Computed values

[HSE06] theta-Al2O3 (space group C2/m, #12), vacancy–vacancy defect pair (v_Al–v_O), charge -2, spin 1/2, on the Al site with 4 O at a mean 1.77 Å and the O site with 3 Al at a mean 1.83 Å, about Cs symmetry, nucleus: Al with 6 O at 1.81 to 2.08 Å, part of the defect, 7.49 Å from the atom with the most spin (remark: the isotropic part lacks core polarization): isotropic ²⁷Al hyperfine coupling a = 0.36 MHz, axial ²⁷Al hyperfine coupling b (A∥ = a + 2b) = 0.05 MHz
[PBEsol on HSE06 geometries] wurtzite AlN, substitutional P impurity at the N site (P_N), charge +3, spin 1/2, about C1 symmetry, nucleus: Al with 3 N at 1.83 to 1.85 Å and 1 P at 2.51 Å, 2.51 Å from the atom with the most spin (remark: a lower, rearranged state exists; the isotropic part lacks core polarization): isotropic ²⁷Al hyperfine coupling a = 6.29 MHz, axial ²⁷Al hyperfine coupling b (A∥ = a + 2b) = 6.48 MHz
[PBEsol on HSE06 geometries] β-Si3N4 (space group P63/m, #176), Al–C defect pair (Al_Si–C_Si), charge 0, spin 1/2, about C1 symmetry, nucleus: Al with 4 N at 1.81 to 1.93 Å, part of the defect, 3.33 Å from the atom with the most spin (remark: the isotropic part lacks core polarization): isotropic ²⁷Al hyperfine coupling a = -5.33 MHz, axial ²⁷Al hyperfine coupling b (A∥ = a + 2b) = 0.41 MHz
[HSE06] low quartz (SiO2), Al–As defect pair (Al_Si–As_Si), charge +1, spin 1/2, about C1 symmetry, nucleus: Al with 4 O at 1.68 to 1.81 Å, part of the defect, 1.81 Å from the atom with the most spin (remark: HSE06, which gave the structure, may spread the hole too far; the isotropic part lacks core polarization): isotropic ²⁷Al hyperfine coupling a = -26.3 MHz, axial ²⁷Al hyperfine coupling b (A∥ = a + 2b) = 0.82 MHz